Simulation summary

crystal, symmetry, theory, result
tetragonal Au3In4RhSr2, P-4m2, DFT (r2SCAN), volume-normalized absorption cross section of a small nanosphere in water (400–700 nm) 27 μm²/μm³; volume-normalized absorption cross section of a small nanosphere in water (700–1350 nm) 4.8 μm²/μm³
orthorhombic Dy2O4SeSi, Pbcm, DFT (r2SCAN), electron effective mass mn* (density of states) 3.1 m_e; conduction-band effective DOS at room temperature 1.4e+20 per cm³; energy separation between the two lowest conduction bands 0.02 eV; hole effective mass 0.95 m_e; DOS effective mass m*_DOS (holes) 4.6 m_e; effective density of states in the valence band at room temperature 2.5e+20 per cm³